Simulation summary

r2SCAN ΔSCF on HSE06 geometries gives an O atom (bonded to 1 P at 1.61 Å and 1 Si at 1.62 Å with an angle of 143°; bonded to the added P; 4.2 Å into the amorphous SiO2 from the interface) at a Si dangling bond (backed by three O) with P in place of the Si (charge 0; 3.1 Å into the amorphous SiO2 from the interface) in a stack of SiO2 on Si(001) (remark: atoms' shifts narrowly missed their lab check; one small model of the interface) a ΔBE(O 1s) vs. the interior mean of defect-free amorphous SiO2 of -0.22 eV.
DFT-r2SCAN gives carbon in an interstitial position (C_i) in 2H-AlN (net charge -2 e) (remark: such values missed their lab check, which had only other elements) an initial-state Al 2p core-level shift ΔEB with respect to the perfect crystal for the atom at 1.8 Å from the defect centre of -2.07 eV, an initial-state Al 2p core-level binding-energy shift relative to the perfect crystal, averaged over 2 atoms 1.9 Å from the defect center of -1.48 eV, an initial-state Al 2p core-level shift ΔEB with respect to the perfect crystal for the atom at 2.0 Å from the defect centre of -1.19 eV, an initial-state Al 2p core-level shift ΔEB with respect to the perfect crystal for the atom at 2.9 Å from the defect centre of -1.46 eV and an initial-state Al 2p core-level binding-energy shift relative to the perfect crystal, averaged over 2 atoms 3.4 Å from the defect center of -0.66 eV.
DFT-PBEsol gives Co on Al's site in CuAl2 (I4/mcm) (remark: not checked against measurements; it's magnetic in only some functionals) a formation energy above that of the most favorable Co site, at the Cu-rich extreme where the formation energy of a native defect falls to zero of 0.99 eV, a formation energy above that of the most favorable Co site, at the Al-rich extreme where the formation energy of a native defect falls to zero of 2.33 eV and an E_f − E_f,min for Co sites at mid-range chemical potentials of 1.66 eV.
ωB97X-D3(BJ) gives the transition state for gas-phase ligand exchange between SiF4 and BH3 to give SiHF3 and BH2F (on the singlet potential energy surface) a length of the breaking Si–F bond of 1.78 Å, a Si-F Mayer bond order (breaking bond) of 0.67, a length of the breaking B–H bond of 1.29 Å, a B-H Mayer bond order (breaking bond) of 0.54, a distance between the Si and H atoms of the bond being made of 1.67 Å and a Mayer bond order of the forming Si-H bond of 0.44.
ωB97M-V//PBE0-D3(BJ) gives the gas-phase reaction SiF3(NHEt) → SiF3(NH2) + C2H4 (remark: not checked against measurements) a reaction enthalpy ΔHr at T = 298 K of 66.1 kJ mol⁻¹, a reaction Gibbs free energy at 298 K and 1 bar of 19 kJ mol⁻¹, a reaction Gibbs free energy at 500 K and 1 bar of -14 kJ mol⁻¹ and a reaction Gibbs free energy at 700 K and 1 bar of -48 kJ mol⁻¹.
HSE06 (relaxed in HSE06) predicts that an interstitially incorporated H2 molecule in amorphous InGaZnO4 prepared by melt quenching at 270 K/ps (sites beside voids, averaged) (remark: a learned potential made the glass; not checked against measurements) has a lowest single-hop diffusion barrier for H2 (q = 0) of 0.68 eV and a lowest single-hop Ea (H2 → metal–H + OH, q = 0) of 0.49 eV.
rev-vdW-DF2 gives the reaction TiCpCl* → TiCl* + (Cp)* on N/Ti-terminated TiN(100) (remark: this method puts whole depositions too far uphill) a ΔE_rxn (species adsorbed separately) of 1.95 eV.
HSE06 on r2SCAN geometries predicts that an O atom (bonded to 1 In and 2 Ga; 3.52 Å from the defect) at an O vacancy holding one H (charge +1; as H on metal; the missing O was bonded to 1 In, 1 Ga and 2 Zn; nearest metals Zn at 1.9 Å, Zn at 1.9 Å, In at 2.3 Å, Ga at 2.9 Å and Ga at 3.6 Å) in amorphous In-Ga-Zn-O (In:Ga:Zn = 1:1:2) (remark: such values missed their lab check; a learned potential made the glass) has a NQCC C_Q for ¹⁷O of 4.27 MHz.
PBE0-D3(BJ)//ωB97X-D3(BJ) predicts that dissociative electron attachment to gas-phase CoOBr2 yielding CoBr2⁻ + O (remark: not checked against measurements) has a thermochemical reaction threshold ΔE(0 K) of -0.78 eV.
HSE06 (partly with r2SCAN force constants) + T-matrix and Boltzmann transport predicts that a substitutional arsenic impurity at the gallium site (As_Ga) in alpha-GaN (q = +2, defect density 1×10²⁰ cm⁻³, without phonon-carrier scattering) (remark: the same calculation in r2SCAN missed its lab check on dopants that give free carriers; the defect's scattering is probably a little low) has an average phonon-defect scattering rate at 1 THz of 0.0069 ns⁻¹, an average phonon-defect scattering rate at 1.5 THz of 0.041 ns⁻¹, an average phonon-defect scattering rate at 2 THz of 0.15 ns⁻¹, an average phonon-defect scattering rate at 3 THz of 1.1 ns⁻¹, an average phonon-defect scattering rate at 4 THz of 6.8 ns⁻¹ and an average phonon-defect scattering rate at 6 THz of 37 ns⁻¹.
LDA on r2SCAN+rVV10 geometries predicts that a substrate-free ultrathin film of anatase-type TiO2 (parent space group I41/amd, (112) orientation, 6 cation layers) (2 H2O(ads) per side per cell, cell area 29 Å²) (remark: not checked against measurements; these methods wrongly put other TiO2 phases below rutile) has an energy above the bulk rutile polymorph (P42/mnm) plus free H2O at 0 K of -223.1 meV per cation and a bulk transformation energy from rutile (P42/mnm) to the polymorph from which the slab was cut of -35.8 meV per cation.
HSE06 + Boltzmann transport with a constant mean free path gives AuCu3-type Pd3Sc (after r2SCAN structural relaxation) (remark: the same calculation in r2SCAN missed its lab check) an apparent carrier concentration from the magnitude of the mean Hall coefficient at 295 K of 4.57 ×10²² cm⁻³ and a μ_Hall/ℓ (T = 295 K, MFP ℓ in nm) of 0.913 cm2/V·s.
ωB97M-V/SMD//B3LYP-D4 gives the aqueous cleavage of the B-N bond of B(OH)2-NHBH2 (a cluster model of boron nitride) by HF2⁻ (3 further explicit waters, etchant at 1 mol/L, associative path) (remark: this method missed its lab check) an electronic energy of the product complex relative to the isolated reactants of -89.3 kJ mol⁻¹.
r2SCAN+rVV10 predicts that a top Ag atom (originally bonded to 4 Cl) carrying 2 NH3 on AgCl(100) surface (1.81 nm² surface cell) (remark: a state is an ion pair, not a neutral adsorbed molecule; a state may be metastable; the whole slab distorted, so it may not be the real surface) has a Bader charge q of the silver atom of 0.53 e, an overall QTAIM (Bader) charge of the ligands of 0.32 e, an outward shift of the Ag atom of 2.40 Å and a number of remaining Ag–surface bonds of 0.0.
r2SCAN + T-matrix and Boltzmann transport predicts that oxygen on a lattice site (O_Ge) in alpha-Ge (defect charge -1, 1 unpaired spin, O shifted off its lattice site, akin to an interstitial-vacancy complex, no phonon scattering by electrons or holes, 1E20 defects/cc) (remark: this method missed its lab check on dopants that give free carriers; leaves out scattering by the defect's spin or reorientation; rough, as an atom is too loosely held to be harmonic) has a lattice thermal conductivity at 300 K with defect scattering from the mass difference only of 52.5 W/(m K) and a lattice thermal conductivity κL at 300 K including only the force-constant perturbation of the defect of 20.9 W/(m K).
HSE06 on r2SCAN geometries gives the I2 stacking fault on (0001) in InP (P6_3mc, no. 186) (image separation of 48 Å) a calculated energy gap Eg of the pristine crystal (no fault) of 1.416 eV.
DFT-r2SCAN gives polar orthorhombic (Pca21) Hf0.5Zr0.5O2 with uncompensated vacancies on 1.56% of the O sites (stress-free, one quasi-random Hf16Zr16O63 cell, uniform polarization reversal with oxygen crossing the cation planes, through Pbcm) (remark: not checked against measurements) an energy barrier for polarization reversal of 153.1 meV per formula unit, an E_reversed − E_initial (dopants fixed in place) of -0.1 meV per formula unit and a spontaneous polarisation along c, taken as half the switched charge of 67.9 μC cm⁻².
LAK on r2SCAN geometries gives ZnO (P63mc) at a doping level of 1.2×10²¹ cm⁻³ (2.78% substitution of Zn by Ti) (periodically doped with neutral impurities, r2SCAN cell parameters from before doping, excluding SOC) (remark: not checked against measurements) an electron–dopant coupling strength (RMS matrix element × cell volume, Δk = 0.60 Å⁻¹, 1.05 eV from the CB edge) of 18 eV Å³.
ωB97M-V//PBE0-D3(BJ) predicts that the gas-phase reaction GeCl3(NC4H8) → GeCl3 + NC4H8 (NC4H8: pyrrolidino) (remark: not checked against measurements) has a DH_298 (bond dissociation enthalpy) of 293.3 kJ mol⁻¹, a reaction Gibbs free energy at 298 K and 1 bar of 237 kJ mol⁻¹, a reaction Gibbs free energy at 500 K and 1 bar of 196 kJ mol⁻¹ and a reaction Gibbs free energy at 700 K and 1 bar of 155 kJ mol⁻¹.
ωB97X-D3(BJ) predicts that gaseous MoCp(CO)2(NO)⁻ (doublet, anion of: dicarbonyl(cyclopentadienyl)(nitrosyl)molybdenum) has a Hirshfeld charge of the molybdenum atom of 0.32 e, a Hirshfeld partial charge on the cyclopentadienyl (Cp) ligand of -0.34 e, a sum of the C and O Hirshfeld charges in each carbonyl ligand of -0.29 e, a Hirshfeld charge on the nitrosyl ligand of -0.39 e, a Hirshfeld spin density on Mo of -0.05 and a total Hirshfeld spin population of the C5H5 fragment of 0.04.
DFT-r2SCAN predicts that P-3m1 Pt2Al3(01-12) with a flat, clean surface (cell cross-section parallel to the surface: 151 Å²) has a top interlayer relaxation Δd12 (negative = contraction) of -2.2 %.
r2SCAN+rVV10 gives the reaction NH2* → NH* + H* (decomposition of an adsorbed fragment; the group's H moves to a surface C atom that is two bonds from its site) at two neighbouring atoms of a step's edge (C-NH2 and bare C) on otherwise H-covered 4H-SiC(0001) with bilayer steps (2.62 nm² cell) (remark: this method missed its lab check on barriers; the reference surface relaxed to a lower form) an activation energy Ea of 1.20 eV and a reverse barrier height Eb,rev of 1.56 eV.
r2SCAN-D4/SMD//B3LYP-D4 gives the aqueous cleavage of the B-O bond of [B(OH)F2-OSiH3]⁻ (a cluster model of borosilicate glass) by water (3 further explicit waters, in pure water, dissociative path) (remark: this method missed its lab check; no saddle was found, so a constrained structure stands in for it; in ωB97M-V/SMD it lies below a neighboring minimum, so is no barrier from that side) a ΔG of TS2 vs. separated reactants (B–O formation, 25 °C) of 74.3 kJ mol⁻¹.
DFT-r2SCAN predicts that an O atom (bonded to 2 In and 1 Ga; 2.90 Å from the defect) at an O vacancy holding two H (charge +2; as one H on metal and a hydroxyl; the missing O was bonded to 2 In and 1 Ga; nearest metals Ga at 1.9 Å, In at 2.1 Å, In at 2.2 Å, Ga at 3.2 Å and Ga at 3.2 Å) in amorphous In-Ga-Zn-O (In:Ga:Zn = 1:3:2) (remark: such values missed their lab check; a learned potential made the glass) has a NQCC C_Q for ¹⁷O of 5.03 MHz and an electric-field-gradient (EFG) asymmetry η of 0.45.
B2GP-PLYP-D3(BJ)//ωB97X-D3(BJ) gives the gas-phase dissociative ionization e⁻ + GaH2(AsH3) → GaH2 + AsH3⁺ + 2 e⁻ (remark: not checked against measurements) a thermochemical reaction threshold ΔE(0 K) of 10.04 eV.
HSE06 ΔSCF on r2SCAN geometries gives a substitutional magnesium impurity at the tin site (Mg_Sn) in tetragonal rutile SnO2 (charge -2, atom: O with 2 Sn at 1.99 to 2.01 Å and 1 Mg at 2.09 Å, 2.1 Å from the defect) (remark: such values missed their lab check) a ΔEB(O 1s) relative to the perfect crystal of -1.54 eV.
HISS predicts that W on In's site with added H near the interface of amorphous Al2O3 on bixbyite In2O3(001) (3.7 Å into the bixbyite In2O3 from interface 1) (remark: one site in one model; one charge is only metastable; the passivant doesn't stay bonded at the defect; the same calculation in HSE06 missed its lab check) has an ε(+2/+1) relative to the valence band maximum of bixbyite In2O3 of 4.05 eV.
PBEsol (partly with r2SCAN force constants) + T-matrix and Boltzmann transport gives a substitutional germanium impurity at the phosphorus site (Ge_P) in zinc-blende AlP (q = -1, defect density 1×10²⁰ cm⁻³, without phonon-carrier scattering) (remark: the same calculation in r2SCAN missed its lab check on dopants that give free carriers; the defect's scattering is probably a little low) a 200 K lattice thermal conductivity of 71.0 W/(m K), a 400 K lattice thermal conductivity of 36.4 W/(m K) and a 600 K lattice thermal conductivity of 24.7 W/(m K).
binary-encounter-Bethe (BEB) theory on Hartree-Fock orbitals with an ωB97M-V threshold predicts that gaseous PCl2(NEtMe) (name: dichloro(ethylmethylamino)phosphine) (remark: not checked against measurements) has a total electron ionization (EI) cross-section maximum of 19.1 Å² and an electron energy at the peak of the ionisation cross section of 73 eV.
DFT-r2SCAN predicts that N migration by the interstitial mechanism in TiSi2 (Fddd) (at the highest saddle for diffusion in three dimensions, N next to 2 Si and 2 Ti) (remark: rough, from a coarse k-mesh) has a relaxation volume of 7.6 Å3.
DFT-HSE06 predicts that a substitutional carbon impurity at the oxygen site (C_O) in rhombohedral TiBaO3 (remark: a charge may not be stable; the host's gap is unsure) has a (1+/4+) CTL above the VBM of 2.83 eV and a (1+/4+) CTL below the CBM of 1.46 eV.
DFT (LDA) gives gadolinium-doped HfO2 in the polar Pca2_1 phase, Gd on 6.25% of cation sites with compensating V_O on 1.56% of O sites (zero external stress, one special quasi-random Hf30Gd2O63 cell, domain-wall-free switching with interchange of the spacer and polar layers) (remark: not checked against measurements) an E_reversed − E_initial (dopants fixed in place) of 19.8 meV per formula unit and a spontaneous polarisation along c, taken as half the switched charge of 51.2 μC cm⁻².